DFT results

formula & symmetry & system & method & result \\
\hline
Hf2ZrTaS8 & C2/m & 2D form, 2 layers & HSE06+D3(BJ) & computed band gap 0.0 eV \\
RbAuZnS2 & Cmme & - & r2SCAN & length of lattice vector a 6.074 Å; b-axis lattice constant 13.11 Å; unit-cell parameter c 6.339 Å \\
FeRu3Ga4 & P4/mmm & - & PBEsol & net spin moment 0.2 Bohr magnetons per atom \\
Ti2Rh3 & I4/mmm & (001) facet, 7.5 Å film & PET-OMAD-S (machine-learned potential) & specific surface energy 1.7 J/m^2 \\